AlFeRu₂ (space group Fm3̄m) was studied in LDA (remark: not the ground state), where its DOS near EF (about ±0.2 eV) equals 0.776 states/eV per atom, its average band velocity magnitude at EF equals 3.048 10⁵ m/s, its spin polarization ratio near the Fermi energy equals 41.07 %, its G_VRH equals 128.9 GPa, its Hill-averaged Young's modulus equals 331.0 GPa and its elastic constant C11 equals 376.6 GPa.
Within rVV10, MoCr₂Te₆ (space group C2/m) (with the lattice vectors of V₂MoTe₆) (remark: doubtful) is found to have a DOS near EF (about ±0.2 eV) of 0.596 states/eV per atom, a spin polarization ratio near the Fermi energy of 12.12 % and a largest single-site spin moment (m_max) of 2.370 μ_B.